Formula  Case  Theory  Quadrupole coupling eQVzz/h of ⁶⁹Ga [MHz]  Field-gradient asymmetry η  Net spin on the atom (in its Voronoi cell) [electrons]  Net s spin on the atom (in its PAW sphere) [electrons]  Net p spin on the atom (in its PAW sphere) [electrons]  Net d spin on the atom (in its PAW sphere) [electrons]
gallium mononitride  Ir_i defect, charge 0, spin 1/2, about Cs symmetry, nucleus: Ga with 2 N at 1.85 to 1.88 Å and 1 Ir at 2.21 Å, 2.21 Å from the atom with the most spin  DFT-HSE06  120  0.14  -0.011  -0.002  -0.007  -0.001